Cs2SSe2Si (space group C2/m, no. 12)
functional: HSE06
calculated smallest direct gap: 3.69 eV
calculated electronic band gap E_g with SOC included: 3.60 eV

Au2InSn2 (space group P21/m, no. 11)
functional: r²SCAN
Drude plasma frequency: 5.93 eV
rms band velocity at the Fermi level: 9.01 ×10⁵ m/s
resistivity–mean free path product (ρλ): 13.4 ×10⁻¹⁶ Ω m²
ω_p,min: 5.11 eV
maximum plasma energy ħω_p: 6.33 eV
resistivity scaling figure of merit ρλ for the best axis: 12.0 ×10⁻¹⁶ Ω m²

FeBr2·4H2O (space group P21/c)
functional: r2SCAN+U+rVV10
formation enthalpy: -1.06 eV/atom

B6HfTi2 (space group P6/mmm, no. 191)
functional: r²SCAN
calculated E_g: 0.00 eV

CuSn2Y2 (space group C2/m, no. 12)
functional: r²SCAN
avg. Bader vol. (Y): 17.8 Å^3
avg. Bader vol. (Cu): 19.0 Å^3
avg. Bader vol. (Sn): 32.2 Å^3

AuGaY (space group C2/m, no. 12)
functional: r²SCAN
calculated electronic band gap E_g with SOC included: 0.00 eV

CrRh9VW (space group R3m, no. 160)
functional: r²SCAN
site-resolved magnetic moment (V): -0.37 μB
site-resolved magnetic moment (Cr): 2.70 μB

Pd2Sr3Zn9 (space group Immm, no. 71)
functional: r²SCAN
energy width ΔE of the hyperbolic window: 0.00 eV
average interband contribution to Im(ε) in the 800–2500 nm range: 43

GeRh5Sc2Si2 (space group P4/mbm, no. 127)
functional: r²SCAN
ε_2^inter(0.5 eV): 34
ε_2^inter(0.75 eV): 27
ε_2^inter(1 eV): 24
ε_2^inter(1.25 eV): 20
ε_2^inter(1.5 eV): 17
ε_2^inter(2 eV): 16

La6Pt5Cu (space group P-1)
functional: r²SCAN
Cu 3d orbital occupancy per atom: 9.7
Cu 3d-band center vs. E_F (occupied states): -2.78 eV

Br4CuRbTl (space group P-1, no. 2)
functional: r2SCAN+rVV10 shifted to the HSE06 gap
static refractive index n(0): 2.19
ion-clamped dielectric constant: 4.77
real refractive index (589 nm): 2.52
long-wavelength Δn: 0.360
birefringence (λ = 589 nm): 1.658
direct absorption edge (α = 1 μm⁻¹): 1.67 eV

LaFeCoC2 (space group I-4m2)
functional: r²SCAN
La-site V_zz: -19.6 ×10²¹ V/m²
asymmetry parameter η of the La EFG tensor: 0.00
magnitude of the La quadrupole coupling constant: 97.5 MHz
La NQR frequency ν_NQR (highest line): 20.9 MHz
Fe-site V_zz: 1.36 ×10²¹ V/m²
asymmetry parameter η of the Fe EFG tensor: 0.00